a free-standing (010) film of 6 cation layers cut from antipolar orthorhombic (Pbca) ZrO2 (indexed on a 10.1 × 5.3 × 5.1 Å cell, with 5 H2O taken up on each face per 51 Å² cell) was studied in LDA on r2SCAN+rVV10 geometries (remark: the same calculation in r2SCAN+rVV10 missed its lab check), where its E$_{surf}$ (mean of both faces, relative to the crystal and free H2O at 0 K) equals -0.70 J/m2 and its [E(slab + n H$_{2}$O) − E(bare slab) − n E(H$_{2}$O)]/n equals -1.600 eV.